DFT results

PBE+D3(BJ) run on HfNbS4 (space group P2/m) finished: energy of formation = -1.38 eV per atom
PBEsol run on Sc2In2AlGaN6 (space group Cm) finished: energy of formation = -0.80 eV per atom
TPSS run on ScInGeSiO7 (space group P1) (remark: doubtful: it includes the strain energy of another functional's geometry) finished: energy of formation = -2.46 eV per atom
LDA run on Ti2TaPd3Ge3 (space group Amm2) (remark: doubtful: it includes the strain energy of another functional's geometry) finished: energy of formation = -0.65 eV per atom